Computed values

Calculations on the reaction Se-Se + HBr → Se-Br + H-Se of one molecule with one Se-Se bond in amorphous phase of GeSe2 (at a representative 2.35 Å bond whose attacked Se binds 1 Se and 1 Ge and whose leaving Se binds 1 Se and 1 Ge at 91° to the bond) with PBE0-D3(BJ) on r2SCAN+rVV10 geometries (remark: not checked against measurements; a learned potential made the glass; includes a lasting rearrangement of the glass) yield an energy of the pre-reaction complex relative to the gas-phase molecule and the bare glass of -0.37 eV.
With PBE0-D3(BJ) on r2SCAN+rVV10 geometries, we obtain for the reaction B-C + HBr → B-Br + H-C of one molecule with one B-C bond in amorphous SiBCN (hydrogen content 8 at.%, cell composition Si28B24N54C8H10) (one representative reaction site, r(B–C) = 1.57 Å, first shell of attacked B: 2 N + 1 C, of leaving C: 2 B + 2 Si, at 108°, 113° and 114° from the C–B bond) (remark: not checked against measurements; the glass is a bond-switching model; this glass's gap and easiest reactions may be those of defects) an energy of the pre-reaction complex relative to the gas-phase molecule and the bare glass of 1.80 eV.
With rev-vdW-DF2 on r2SCAN+rVV10 geometries, we obtain for the reaction Zr-O + H2 → Zr-H + H-O of one molecule with one Zr-O bond in amorphous phase of Zr2Al2O7 (one representative bond of length 2.17 Å between the attacked Zr (bound to 7 O) and the departing O (bound to 1 Al and 2 Zr, at 97° and 107° to the bond)) (remark: not checked against measurements; a learned potential made the glass; the search is unsure in glasses with a metal) an energy of the pre-reaction complex relative to the gas-phase molecule and the bare glass of 0.60 eV.
With r2SCAN+rVV10, we obtain for the reaction Ge-S + H2S → Ge-SH + H-S of one molecule with one Ge-S bond in amorphous phase of GeS2 (single typical site: bond length 2.26 Å, Ge under attack with 4 S neighbors, departing S with 2 Ge neighbors and a bond angle of 82°) (remark: not checked against measurements; a learned potential made the glass) an energy of the pre-reaction complex relative to the gas-phase molecule and the bare glass of 0.74 eV.
With r2SCAN on r2SCAN+rVV10 geometries, we obtain for the reaction Ge-Ge + HCl → Ge-Cl + H-Ge of one molecule with one Ge-Ge bond in amorphous phase of GeSe (selected Ge–Ge bond, r = 2.6 Å, low TS energy, attacked Ge bound to 3 Se and 1 Ge, leaving Ge bound to 2 Se and 1 Ge at 92° and 93° to the bond) (remark: not checked against measurements; a learned potential made the glass) an energy of the pre-reaction complex relative to the gas-phase molecule and the bare glass of 0.33 eV.
Calculations on the reaction Si-CH3 + HBr → Si-Br + CH4 of one molecule with one Si-CH3 bond in carbon-doped oxide (SiCOH) with one CH3 per Si (amorphous Si22C22O33H66 model) (representative 1.84 Å Si–C bond, attacked Si with O at 1.62, 1.63, 1.63 Å and C at 1.84 Å, leaving C bonded to 3 H and 1 Si, angles to the bond 111°, 111°, 111°) with r2SCAN+rVV10 (remark: not checked against measurements; the glass is a bond-switching model) yield an energy of the pre-reaction complex relative to the gas-phase molecule and the bare glass of -0.12 eV.